Simulation summary

Calculations on Al2PAs (P3m1) with LDA yield a lattice parameter a of 3.911 Å, a c lattice constant of 19.15 Å, a crystallographic density D_x of 3.139 g/cm3, a nearest-neighbor distance averaged over all atoms of 2.378 Å, a shortest As–neighbor distance in the first coordination shell of 2.412 Å and a distance from arsenic to the furthest atom in its first coordination sphere of 2.434 Å.

Calculations on TaW (Cmme) (+1% biaxial strain in the (100) plane) with r2SCAN yield a lattice parameter a of 3.195 Å, a b-axis length of 4.667 Å, a c lattice constant of 9.161 Å, a crystallographic density D_x of 17.74 g/cm3, a nearest-neighbor distance averaged over all atoms of 2.746 Å and a shortest Ta–neighbor distance in the first coordination shell of 2.791 Å.

With PBEsol, we obtain for an atomically thin sheet of TiSeTe (using the HfSeTe cell parameters) (remark: doubtful) an electron work function of 5.00 eV.

With PBEsol, we obtain for PbHgAsBr (R3m) a crystallographic density D_x of 6.617 g/cm3, a nearest-neighbor distance averaged over all atoms of 2.660 Å, a lattice parameter a of 4.230 Å, a c lattice constant of 27.33 Å and a mean distance d_avg of the 3 nearest atoms from the Pb site of 2.770 Å.

Calculations on a sheet of CdBrI with PBE0@PBE (remark: doubtful: the k-points may have missed a band edge, or a crossing of bands) yield an electron affinity (EA) of 3.12 eV.

Calculations on CaSeO4 (Cmcm) with MACE-MPA-0 (machine-learned potential) yield an arithmetic mean of the Voigt and Reuss shear moduli of 26.44 GPa, a Young's modulus (Voigt–Reuss–Hill average) of 68.74 GPa, an isotropic Poisson ratio (VRH) of 0.300, a longitudinal wave speed c_L in a polycrystal of 5.189 km s⁻¹, a v_t (polycrystal) of 2.773 km s⁻¹ and a Θ_D (elastic) of 376.1 K.

With LDA, we obtain for In2AlPAs2 (Cm) (+1.6% uniaxial strain along [010]) a V/N of 24.7 Å3/atom.

Calculations on a sheet of HfTiSe4 with LDA yield an electron work function of 5.55 eV.